First-principles data

MgCdZnS3 (P63mc) | DFT (PBEsol) | lowest q = 0 optical phonon frequency ν_opt (minus sign if imaginary): 27.60 1/cm | mean electronic dielectric constant ε_∞: 5.426 | average κ_L at 300 K: 8.531 W/m·K | basal-plane (⊥ c) lattice thermal conductivity at T = 300 K: 9.690 W/m·K | c-axis phonon thermal conductivity κ_ph at T = 300 K: 6.214 W/m·K | orientation-averaged phonon thermal conductivity at 300 K for isotopically pure material: 8.816 W/m·K
strontium metasilicate (P212121) | DFT (PBEsol) | lowest q = 0 optical phonon frequency ν_opt (minus sign if imaginary): 54.62 1/cm | mean electronic dielectric constant ε_∞: 2.955 | directionally averaged long-wavelength refractive index: 1.719 [measured: SrSiO3 (monoclinic): refractive index = 1.599 (at 589 nm, smaller of two listed indices)]
Mn2YBiO6 (R3), on the lattice of Mg2YBiO6 | PET-OMat-S (machine-learned potential) | lowest q = 0 optical phonon frequency ν_opt (minus sign if imaginary): 111.9 1/cm
ZrCo2P2 (P-3m1), at 4.5 GPa | MACE-MPA-0 (machine-learned potential) | lowest q = 0 optical phonon frequency ν_opt (minus sign if imaginary): 157.8 1/cm